DFT results

magnesium zinc titanium oxide Mg3ZnTi2O8 (R-3m, No. 166) by r²SCAN (remark: doubtful) → average electron effective mass 4.25 m_0
Hg3PbS4 (P-43m) by TPSS → average electron effective mass 0.55 m_0